Computed values

## ordered Sn$_{0.5}$Ge$_{0.5}$Se$_{2}$ (space group P2/m), (100) in-plane biaxial strain of +1.5%
DFT-LDA results
remark: doubtful
N(E) within ~0.2 eV of E$_{F}$: 0.217 states/eV per atom
ΔE vs. the undeformed cell: 3.098 meV/atom